Crystal  Space group  System  Theory  Remark  Result
Pt5ZnAs(001)  P4/mmm  -  r2SCAN  -  adsorption energy of O by r2SCAN 1.644 eV; adsorption energy of OOH by r2SCAN 3.92 eV; adsorption energy of O less that of OOH by r2SCAN -2.27 eV
Fe5Pt(001)  Cmmm  -  r2SCAN  -  adsorption energy of O by r2SCAN -1.251 eV
Mo3Si4  I4/mmm  (001) surface, slab: large  r2SCAN  -  adsorption energy of O by r2SCAN -0.46 eV
YAu2(110)  I4/mmm  -  r2SCAN  -  adsorption energy of O by r2SCAN 0.163 eV; adsorption energy of OOH by r2SCAN 2.21 eV; adsorption energy of O less that of OOH by r2SCAN -2.05 eV
Ti4SiN3(10-10)  P63/mmc  -  r2SCAN  -  adsorption energy of O by r2SCAN -1.757 eV
Mn3Co4Ga(110)  Im-3m  slab: large  r2SCAN  -  adsorption energy of O by r2SCAN -1.108 eV
CoNiSi(210)  Pnma  -  r2SCAN  -  adsorption energy of O by r2SCAN -0.494 eV
Mo2Ga2C(0001)  P63/mmc  -  r2SCAN  -  adsorption energy of O by r2SCAN -0.93 eV; adsorption energy of N by r2SCAN -0.89 eV; adsorption energy of N less that of O by r2SCAN 0.041 eV
Mo2PtAs(110)  C2/m  -  r2SCAN  -  adsorption energy of O by r2SCAN -1.25 eV
Hf3Fe2Si3(001)  Cmcm  slab: large  r2SCAN  -  adsorption energy of O by r2SCAN -2.846 eV
Ba2Pd5As3  Ibam  (010) surface  r2SCAN  -  adsorption energy of O by r2SCAN 0.64 eV; adsorption energy of CO by r2SCAN -1.50 eV; adsorption energy of O less that of CO by r2SCAN 2.141 eV
LaRhSb(010)  Pnma  -  r2SCAN  -  adsorption energy of O by r2SCAN -1.80 eV; adsorption energy of OH by r2SCAN -1.94 eV; adsorption energy of O less that of OH by r2SCAN 0.14 eV
LaNi2Si(0001)  R-3m  -  r2SCAN  -  adsorption energy of O by r2SCAN -3.37 eV; adsorption energy of C by r2SCAN 1.78 eV; adsorption energy of C less that of O by r2SCAN 5.15 eV
KAu2Bi4(100)  P42/mnm  slab: large  r2SCAN  -  adsorption energy of O by r2SCAN 0.85 eV
Mo2NiAs(110)  C2/m  -  r2SCAN  -  adsorption energy of O by r2SCAN -1.14 eV; adsorption energy of N by r2SCAN -1.12 eV; adsorption energy of N less that of O by r2SCAN 0.015 eV
Co2ZnGe  Fm-3m  (110) surface  r2SCAN  -  adsorption energy of O by r2SCAN -0.129 eV
Fe7Ni5  Cmmm  (201) surface  r2SCAN  -  adsorption energy of O by r2SCAN -1.096 eV
Fe6Ga2Al(010)  C2/m  -  r2SCAN  -  adsorption energy of O by r2SCAN -0.45 eV
CaAl4  I4/mmm  (001) surface, slab: large  r2SCAN  -  adsorption energy of O by r2SCAN -2.22 eV
Ru2Pt(0001)  P63/mmc  -  r2SCAN  -  adsorption energy of O by r2SCAN -0.74 eV; adsorption energy of CO by r2SCAN -2.01 eV; adsorption energy of O less that of CO by r2SCAN 1.266 eV
Ti3GeN2(10-10)  P63/mmc  -  r2SCAN  -  adsorption energy of O by r2SCAN -1.073 eV
LaRh3PtB(0001)  P6/mmm  -  r2SCAN  -  adsorption energy of O by r2SCAN -0.24 eV; adsorption energy of CO by r2SCAN -2.19 eV; adsorption energy of O less that of CO by r2SCAN 1.948 eV
Fe13Ag3  P4/mmm  (110) surface, slab: large  r2SCAN  -  adsorption energy of O by r2SCAN -1.569 eV
Co13Ni2(001)  P-1  -  r2SCAN  -  adsorption energy of O by r2SCAN -0.385 eV
WAl(001)  P4/nmm  -  r2SCAN  -  adsorption energy of O by r2SCAN -1.28 eV; adsorption energy of C by r2SCAN 2.96 eV; adsorption energy of C less that of O by r2SCAN 4.24 eV
Fe4Ni5Zn  Pmmm  (001) surface  r2SCAN  -  adsorption energy of O by r2SCAN -0.25 eV; adsorption energy of C by r2SCAN 1.92 eV; adsorption energy of C less that of O by r2SCAN 2.17 eV
Pd20Te7  R-3  -  r2SCAN  +1.80 eV on another face  adsorption energy of O by r2SCAN 1.59 eV
FeAl(110)  P4/mmm  slab: large  r2SCAN  -  adsorption energy of O by r2SCAN -1.145 eV
Er2Rh9B6(10-10)  P6/mmm  -  r2SCAN  -  adsorption energy of O by r2SCAN -2.25 eV; adsorption energy of C by r2SCAN 1.38 eV; adsorption energy of C less that of O by r2SCAN 3.631 eV
SrRhGa6  P4/mmm  -  r2SCAN  -  adsorption energy of O by r2SCAN -1.03 eV; adsorption energy of CO by r2SCAN -1.41 eV
Cu2SnTe2Se  Imm2  -  r2SCAN  +1.36 eV on another face  adsorption energy of O by r2SCAN 1.56 eV
GdNiGe(101)  Pnma  -  r2SCAN  -  adsorption energy of O by r2SCAN -1.941 eV